Relaxed structures from a DFT study of these cases:
- MoCl5 adsorbed on amorphous Al2O3 with 7.2 F per nm²
- the reaction F* + MoCl5 → Cl* + MoFCl4 on amorphous Al2O3 with 7.2 F per nm²
- the reaction MoCl5 → MoCl4* + Cl* on amorphous Al2O3 with 7.2 F per nm²

They can include metastable forms and reference structures, such as a clean host or a free molecule. Learned potentials proposed many of the starting structures, and made any amorphous part.

A slab (Al36ClF7H6O53), relaxed in r2SCAN+rVV10 with the first 52 atoms held:
103
Lattice="10.3634 0 0 -0.0736 10.699 0 0 0 30" pbc="T T F"
H 0.559 4.656 6
H 9.607 0.713 6.198
H 5.632 10.403 6.731
O 0.467 5.129 6.828
O 9.748 10.666 6.761
H 9.216 6.821 7.071
O 5.081 10.394 7.52
H 5.85 3.325 7.611
H 1.074 0.032 7.696
O 8.667 6.339 7.703
O 9.895 2.857 7.856
O 7.309 9.059 7.923
O 7.394 1.112 8.008
O 5.21 2.731 8.013
O 2.407 3.369 8.13
Al 9.449 4.684 8.081
Al 1.776 5.05 8.104
O 2.843 6.349 8.106
Al 8.641 10.293 8.097
O 1.708 0.529 8.281
Al 1.059 2.227 8.485
Al 5.694 1.061 8.626
O 7.882 4.029 8.639
O 9.609 8.793 8.656
Al 8.473 2.212 8.85
Al 5.698 9.097 8.78
Al 8.071 7.672 8.858
O 3.776 9.044 9.201
Al 3.864 3.176 9.336
O 0.419 4.942 9.326
O 9.387 0.712 9.424
Al 3.141 7.388 9.432
O 4.031 1.361 9.509
O 6.329 7.542 9.528
Al 2.936 10.63 9.5
O 5.972 10.427 9.972
Al 6.879 4.149 10.114
O 0.801 2.328 10.245
O 5.134 4.168 10.174
Al 10.305 8.272 10.16
O 1.593 7.613 10.329
O 9.011 7.104 10.36
O 7.605 2.534 10.503
O 2.728 4.054 10.619
Al 0.226 0.58 10.739
O 4.096 6.629 10.674
Al 0.954 4.024 10.782
O 1.936 10.629 10.955
O 7.274 5.504 11.122
Al 5.875 6.843 11.183
O 9.971 9.604 11.252
Al 4.009 4.947 11.604
Al 8.883 5.942 11.689
Al 5.887 10.094 11.684
O 10.065 4.604 11.882
Al 8.127 1.838 12.044
Al 1.981 7.238 12.044
O 9.807 1.267 12.227
O 6.339 8.38 12.211
O 7.011 0.559 12.472
O 2.475 5.627 12.527
O 5.212 5.706 12.651
O 0.298 7.426 12.656
Al 2.599 10.425 12.692
O 4.457 10.548 12.665
Al 10.067 9.131 12.903
O 2.757 8.525 12.984
O 8.041 3.244 13.102
O 2.3 1.421 13.34
O 5.225 2.494 13.31
O 8.612 5.896 13.503
O 0.89 10.175 13.589
Al 9.566 4.261 13.689
Al 0.446 1.195 13.755
Al 5.747 0.691 13.947
F 0.44 3.004 13.902
O 8.832 8.488 13.94
Al 7.046 8.494 13.965
Al 3.619 2.329 14.056
Al 6.639 3.159 14.212
Al 2.253 5.223 14.268
Al 5.105 5.937 14.39
Al 9.965 6.963 14.37
O 0.54 5.429 14.469
O 3.241 3.894 14.565
Al 2.743 8.144 14.73
O 6.609 10.003 14.692
O 6.473 7.042 14.78
O 3.449 6.526 14.86
O 9.513 1.189 15.043
O 6.176 4.65 15.024
F 4.274 1.036 15.063
O 6.818 1.679 15.089
Al 7.68 5.642 15.121
F 1.04 7.872 15.166
O 8.704 4.091 15.359
F 3.405 9.331 15.633
Al 7.918 0.415 15.697
F 8.936 6.67 15.858
Al 9.421 2.654 16.136
F 0.541 3 16.771
F 8.295 1.842 17.133
Cl 8.371 9.593 17.096
